[r2SCAN] V_O–H complex near the a-SiO2/a-InGaZnO4 interface, model 2, at a depth of 2.1 Å in amorphous InGaZnO4 from interface 2 (remark: one site in one model; one charge is only metastable; the glass itself may hold the carrier; the passivant doesn't stay bonded at the defect; its depth differs with its charge; the same calculation in HSE06 missed its lab check): E_t − E_v (+3/+1), a-InGaZnO4 = 2.10 eV
[TASK] S-decorated O vacancy near the interface of amorphous Al2O3 on amorphous InGaZnO4, at a depth of 6.4 Å in amorphous InGaZnO4 from interface 1 (remark: one site in one model; a metastable level in HSE06; the glass itself may hold the carrier; its depth differs with its charge; the same calculation in HSE06 missed its lab check): E_t − E_v (+2/+1), a-InGaZnO4 = 2.27 eV, E_t − E_v (+1/0), a-InGaZnO4 = 0.22 eV